{"formula": "Al₂CoTi₂", "sg": "#107", "xc": "GAM", "electronic DOS in a window of about ±0.4 eV centered on the Fermi energy [states/eV per atom]": 0.898}
{"formula": "Al₄Co₂Ni₃Pt₃", "sg": "#7", "case": "superlattice, 2/2 stacking", "xc": "DFT-PBEsol", "electronic DOS in a window of about ±0.4 eV centered on the Fermi energy [states/eV per atom]": 0.736, "electron spin polarization in an energy window around EF [%]": -25.32, "largest atomic spin magnetic moment [μB]": 1.154}